Calculated properties

trigonal SrOs2O6 (No. 162), temperature: 300, grain: 50 by Boltzmann equation in r2SCAN (remark: without scattering by spins) -> mean lattice thermal conductivity at 300 K by the Boltzmann equation in r2SCAN 6.22 W/(m K), lattice thermal conductivity in its worst direction at 300 K by the Boltzmann equation in r2SCAN 3.33 W/(m K), ratio of the best direction's lattice thermal conductivity to the worst's at 300 K by the Boltzmann equation in r2SCAN 2.30, mean lattice thermal conductivity in r2SCAN at 300 K in grains of 50 nm 3.7 W/(m K)
monoclinic CuTeSeI (No. 14), temperature: 300 by Boltzmann equation in r2SCAN+rVV10 -> mean lattice thermal conductivity at 300 K by the Boltzmann equation in r2SCAN 0.81 W/(m K), lattice thermal conductivity in its worst direction at 300 K by the Boltzmann equation in r2SCAN 0.29 W/(m K), ratio of the best direction's lattice thermal conductivity to the worst's at 300 K by the Boltzmann equation in r2SCAN 4.74, mean width of the phonons, as a share of their frequency, at 300 K by the Boltzmann equation in r2SCAN 2.83 %, share of the lattice thermal conductivity that is tunnelling between modes at 300 K by the Boltzmann equation in r2SCAN 7.37 %
NaTaO2 (P63/mmc), temperature: 300 by Boltzmann equation in r2SCAN -> mean lattice thermal conductivity at 300 K by the Boltzmann equation in r2SCAN 46.42 W/(m K), lattice thermal conductivity in r2SCAN at 300 K in the worst direction 7.14 W/(m K), ratio of the lattice thermal conductivity in r2SCAN at 300 K in the best direction to that in the worst 9.3, mean width of the phonons, as a share of their frequency, in r2SCAN at 300 K 0.9 %, share of the lattice thermal conductivity that is tunnelling between modes at 300 K by the Boltzmann equation in r2SCAN 0.20 %
CuAuAl2Te4 (I-4), temperature: 300 by Boltzmann equation in r2SCAN+rVV10 -> mean lattice thermal conductivity at 300 K by the Boltzmann equation in r2SCAN 1.35 W/(m K), lattice thermal conductivity in its worst direction at 300 K by the Boltzmann equation in r2SCAN 1.15 W/(m K), ratio of the best direction's lattice thermal conductivity to the worst's at 300 K by the Boltzmann equation in r2SCAN 1.27, mean width of the phonons, as a share of their frequency, at 300 K by the Boltzmann equation in r2SCAN 3.63 %, share of the lattice thermal conductivity that is tunnelling between modes at 300 K by the Boltzmann equation in r2SCAN 6.49 %